the aqueous equilibrium [Hf(C3H2O4)(OH)2(H2O)4] ⇌ [Hf(C3H2O4)(OH)3(H2O)]⁻ + 2 H2O + H⁺ (ligand, in any protonation state: malonate) was studied in PBE0-D3(BJ)/SMD//B3LYP-D4 with 12 explicit outer waters (remark: the same calculation in ωB97M-V/SMD missed its lab check; the method's mean absolute error on like measurements is 2.2 log units), where its acidity constant pK_a at 25 °C equals -0.8.
Within ωB97M-V/SMD//B3LYP-D4 with 12 explicit outer waters plus a DLPNO-CCSD(T) correction found without them, H⁺ dissociation from C3H8NO3⁺ (the conjugate acid of C3H7NO3) in aqueous medium (ligand, in any protonation state: L-serinate) (remark: the method's mean absolute error on like measurements is 1.0 log units) is found to have an acidity constant pK_a at 25 °C of 3.1.